According to DFT (PBEsol), WGeSi (space group I4mm) has a lowest zone-center optical phonon frequency (negative if imaginary) of 186.6 cm^-1.
At the EAM (force field) level, Cu₅Ni₂ (space group C2/m) shows a lowest zone-center optical phonon frequency (negative if imaginary) of 120.3 cm^-1.
According to PET-OMat-S (machine-learned potential), GaVSb (space group P3₁12) has a lowest zone-center optical phonon frequency (negative if imaginary) of 85.66 cm^-1.
According to DFT (PBEsol), TiNb4AlC2 (space group P-6m2) has a lowest zone-center optical phonon frequency (negative if imaginary) of -73.53 cm^-1.
According to DFT (PBEsol), PdNiIn3 (space group P3m1) has a lowest zone-center optical phonon frequency (negative if imaginary) of 96.12 cm^-1.
According to MACE-MPA-0 (machine-learned potential), MnFeNi2 (space group I-4m2) has a lowest zone-center optical phonon frequency (negative if imaginary) of 165.4 cm^-1.
At the DFT (PBE) level, In3Al2As2Sb3 (space group Imm2) shows a lowest zone-center optical phonon frequency (negative if imaginary) of 38.34 cm^-1.
At the DFT-LDA level, ordered In₀.₂Ga₀.₈As (space group Imm2) shows a lowest zone-center optical phonon frequency (negative if imaginary) of 51.21 cm^-1.
According to PET-MAD-S 1.6 (machine-learned potential), SnAl₂CdSb₄ (space group Cm) has a lowest zone-center optical phonon frequency (negative if imaginary) of 31.68 cm^-1.
According to MACE-MPA-0 (machine-learned potential), BiSb₃Se₂Te₄ (space group Cm) has a lowest zone-center optical phonon frequency (negative if imaginary) of 38.58 cm^-1.
According to DFT-LDA, BiTlSeTe (space group R3m) has a lowest zone-center optical phonon frequency (negative if imaginary) of 51.38 cm^-1.
At the DFT (PBE) level, NaInF4 (space group R-3m) shows a lowest zone-center optical phonon frequency (negative if imaginary) of 108.3 cm^-1, an orientationally averaged electronic relative permittivity εr,∞ of 2.328, a directionally averaged long-wavelength refractive index of 1.526 and a signed birefringence (nε − nω) of -0.023.